Q: What does DFT (LDA) give for NiCoSi4 (space group #12) (remark: doubtful: it includes the strain energy of another functional's geometry)?
A: The formation energy is -0.49 eV per atom.